First-principles data

Q: What does HSE06 (relaxed in HSE06) give for hydrogen interstitial (H_i) in a-InGaZnO4 quenched at a rate of 270 K/ps (model 5 (168 atoms/cell), Fermi level at EC, reservoir ½H2) (remark: a learned potential made the glass; the activation energy is too high, to judge by measurements)?
A: The formation plus migration energy for long-range diffusion, from the lowest-energy site, charge state +1 is 0.14 eV.

Q: What does rev-vdW-DF2 give for the reaction MoH2(Cp)* → MoH2* + (Cp)* on Si-terminated Mo3Si(110)?
A: The Mo–C distance in the transition state, breaking bond is 2.46 Å, the transition-state imaginary-mode wavenumber with immobile slab atoms, sign dropped is 77 cm-1, the net adsorbate charge at the transition state from Bader analysis is -0.59 e and the ZPE correction to the forward barrier is -0.09 eV.

Task: estimate the ωB97X-D3(BJ) result for the reactant complex of the gas-phase reaction Al(CH3CH(CH3)O)(CH3)2 + cyclo[NHSiH2NHSiH2] → Al(cyclo[NSiH2NHSiH2])(CH3CH(CH3)O)(CH3) + CH4 (singlet; second reactant: a molecular model of a silazane ring of two Si; surface modeled: silicon nitride) (remark: a structure keeps a stray imaginary mode).
Answer: S − ΣS(free reactants) at 298 K, 1 bar -197.3 J/(mol K)

Q: What does PBEsol give for rutile-structured TiO2 with 1 gallium substituted for titanium and 1 interstitially incorporated hydrogen per 16 formula units (lowest-energy configuration found, relaxed to zero stress, space group P1, parent rutile axes with a ≤ b) (remark: the same calculation in PBEsol on the r2SCAN+rVV10 structure missed its lab check; the rutile cell can't hold a distortion that may lower it)?
A: The high-frequency dielectric constant along a is 6.80, the clamped-ion permittivity along the b axis is 6.87 and the electronic (ion-clamped) permittivity along c is 8.22.

Task: estimate the PBEsol on HSE06 geometries result for a H–N defect pair (H_i–N_i) in baddeleyite-type hafnium oxide (charge -1, spin 1/2, about C1 symmetry, nucleus: Hf with 7 O at 2.12 to 2.30 Å, 1 N at 2.21 Å and 1 H at 2.45 Å, 2.21 Å from the atom with the most spin) (remark: this charge is never the stable one).
Answer: atomic spin population (Voronoi partitioning) -0.007 electrons

Task: estimate the r2SCAN-D4/SMD//B3LYP-D4 result for the aqueous cleavage of the Si-N bond of Si(NH2)2F-NHSiH3 (a cluster model of silicon nitride) by H3PO4 with H3O⁺ (3 further explicit waters, etchant at 1 mol/L, its parts already together, an alternative to the lowest path found, associative path) (remark: this method missed its lab check; ωB97M-V's Si-N barriers are far below those from measured etch rates).
Answer: ΔG‡ at 25 °C (maximum rise in G from the reactants or any prior minimum) 48.1 kJ/mol

Task: estimate the collision-limit rate theory on PBE0-D3(BJ)//ωB97X-D3(BJ) result for the gas-phase ligand exchange Al(CH3CH(CH3)O)(CH3)2 + Zn(C2H5)2 → Al(CH3CH(CH3)O)(C2H5)(CH3) + Zn(C2H5)(CH3) (remark: not checked against measurements; no saddle was found, and the real rate may be far lower).
Answer: log10 rate constant (upper bound, cm3 molecule-1 s-1, 100 °C, high-P limit) -9.8, log10 rate constant (upper bound, cm3 molecule-1 s-1, 200 °C, high-P limit) -9.7, log10 rate constant (upper bound, cm3 molecule-1 s-1, 300 °C, high-P limit) -9.7 and log10 rate constant (upper bound, cm3 molecule-1 s-1, 400 °C, high-P limit) -9.7

Task: estimate the LAK on r2SCAN geometries result for an O atom (bonded to 2 Ga and 1 Zn; 2.56 Å from the defect) at an O vacancy holding two H (charge +2; as one H on metal and a hydroxyl; the missing O was bonded to 2 In, 1 Ga and 1 Zn; nearest metals Ga at 1.7 Å, In at 2.2 Å, Zn at 2.6 Å, In at 2.7 Å and Ga at 3.7 Å) in amorphous mixed oxide of indium, gallium and zinc in the atomic proportions 1:3:2 (remark: such values missed their lab check; a learned potential made the glass).
Answer: ¹⁷O quadrupolar coupling constant C_Q 4.15 MHz

Q: What does PBE0-D3(BJ)/SMD//B3LYP-D4 with 12 explicit outer waters give for the substitution of NH3 for H2O in aqueous [TiO(H2O)5]²⁺ to form [TiO(NH3)(H2O)4]²⁺ (remark: not checked against measurements, and ωB97M-V/SMD's mean absolute error on binding constants is 1.8 log units)?
A: The log10(Keq) at T = 25 °C is 6.8.

Task: estimate the PBEsol result for Ti on Al's site in CuAl (C2/m) (the 2d Al site, cell with β = 125°) (remark: not checked against measurements).
Answer: relative formation energy of Ti (most stable site = 0) under extreme Cu-rich conditions, at which a native defect forms at no energy cost 0.32 eV, relative formation energy of Ti (most stable site = 0) under extreme Al-rich conditions, at which a native defect forms at no energy cost 0.88 eV and formation energy above that of the most favorable Ti site, for chemical potentials at the middle of their allowed range 0.41 eV

Q: What does RPBE give for the Σ25 (710)[001] symmetric tilt grain boundary in fcc Ir (remark: the same calculation in r2SCAN missed its lab check)?
A: The σGB (grain boundary energy) is 1.722 J/m2.

Task: estimate the PBE0-D3(BJ)//ωB97X-D3(BJ) result for the gas-phase reaction Al(CH3CH(CH3)O)(CH3)2 + Si(OCH3)(OSiH3)3 → Al(OSi(OSiH3)3)(CH3)2 + CH3CH(CH3)OCH3 (second reactant: a molecular model of a methoxy group; surface modeled: silica) (remark: not checked against measurements).
Answer: activation enthalpy at 298 K relative to the separated reactants on the singlet surface 115.9 kJ/mol

Task: estimate the HSE06 on r2SCAN geometries result for an In atom (bonded to 5 O; 3.26 Å from the defect) at interstitial H (charge +1; as a hydroxyl; nearest metals In at 2.6 Å, In at 2.6 Å, In at 2.7 Å, In at 3.1 Å and In at 3.3 Å) in amorphous In-Ga-Zn oxide (In:Ga:Zn = 3:1:2) (remark: such values missed their lab check, which had only other elements; a learned potential made the glass; the sign means little, as η is near 1).
Answer: ¹¹⁵In nuclear quadrupole coupling constant (C_Q) -184 MHz

Q: What does optB88-vdW//rev-vdW-DF2 give for the surface reaction BH2Cl_ads → BH2_ads + Cl_ads on single-crystal Rh(111) (remark: not checked against measurements)?
A: The ΔE_rxn (species adsorbed separately) is -0.40 eV.

Task: estimate the ωB97M-V//PBE0-D3(BJ) result for gaseous Ag(NEt2).
Answer: spin multiplicity of the lowest-energy spin state 1

Q: What does LAK on r2SCAN geometries give for an O atom (bonded to 1 In and 3 Zn at 1.92 to 2.22 Å) in amorphous In-Ga-Zn oxide (In:Ga:Zn = 3:1:1) (defect-free, quenched sample 2) (remark: such values missed their lab check; a learned potential made the glass)?
A: The ¹⁷O quadrupolar coupling constant C_Q is 1.39 MHz.

Q: What does r2SCAN give for an O vacancy near the interface of SiO2 on Si0.5Ge0.5(001) strained to Si (2-coordinate site (bonded to Si) in a-SiO2, 2.7 Å away from interface 1, electron chemical potential at the Si0.5Ge0.5 VBM, O2 molecules as reservoir) (remark: one site in one model; not converged with the cell's size; not checked against measurements)?
A: The formation energy of the +2 charge state is 9.87 eV.

Task: estimate the HSE06+rVV10 on r2SCAN+rVV10 geometries result for single Zr atom on freestanding 1H-phase MoS2 monolayer with both S atoms removed from each of two neighbouring columns (remark: the same calculation in r2SCAN+rVV10 missed its lab check).
Answer: ETS (through-sheet penetration, free atom = 0) -5.24 eV and energy at the top of the pass-through path measured from the adatom state on the pristine monolayer -2.11 eV

Task: estimate the PBEsol result for wurtzite GaN alloyed with Sc at 25% of cation sites, where Sc-containing and Sc-free basal cation planes alternate (single-domain configuration, supercell of Ga36Sc12N48, σij = 0 for all components) (remark: not checked against measurements).
Answer: stiffness tensor element c11 290 GPa, stiffness tensor element c12 127 GPa, stiffness tensor element c13 111 GPa, stiffness tensor element c33 277 GPa and stiffness tensor element c44 68 GPa

Task: estimate the r2SCAN result for an extra Mo atom in amorphous Si2N2O (Fermi level at mid-gap) (remark: not checked against measurements; a learned potential made the glass; no lower charge was tried; the guest binds to a flaw of the glass in some cells).
Answer: thermodynamically stable charge state 0.00 e

Task: estimate the PBEsol result for wurtzite-type AlN with calcium substituted on 16.7% and silicon on 16.7% of the cation sites (film orientation (0001), -3% biaxial strain, Al32Ca8Si8N48 simulation cell, one quasi-random structure) (remark: the same calculation in r2SCAN+rVV10 missed its lab check; functionals disagree widely).
Answer: electromechanical coupling factor kt² 1.2 %

Task: estimate the r2SCAN result for an In atom (bonded to 4 O and 2 H; to 5 O without the defect; 1.91 Å from the defect) at an O vacancy holding two H (charge 0; as two H on metals; the missing O was bonded to 3 In; nearest metals In at 1.9 Å, In at 2.1 Å, In at 2.1 Å, In at 3.7 Å and In at 3.7 Å) in amorphous In-Ga-O with In:Ga = 3:1 (remark: not checked against measurements; a learned potential made the glass; with the core hole its sign may differ).
Answer: initial-state chemical shift of the In 1s binding energy from its mean in the defect-free film 0.32 eV and In 1s binding energy shift in the initial-state approximation, relative to the same atom without the defect 0.64 eV

Q: What does HSE06 give for Cu replacing Si in sinoite (disilicon dinitride oxide) (charge +1, spin 2, about C1 symmetry, nucleus: O with 1 Si at 1.61 Å and 1 Cu at 1.78 Å, 1.78 Å from the atom with the most spin) (remark: the sign means little, as η is near 1)?
A: The ¹⁷O NQCC is -3.10 MHz and the EFG asymmetry parameter η is 0.98.

Q: What does rev-vdW-DF2//r2SCAN+rVV10 give for bis(ethylcyclopentadienyl)ruthenium adsorbed on a full inhibitor layer of pyridine (bound by pyridine → pyridine*; 2.5 per nm²), less one molecule per cell, on Ru (0001), bare (simulation cell cross-section 1.57 nm²) (remark: not checked against measurements)?
A: The non-dissociative adsorption energy (negative if bound) is -1.06 eV.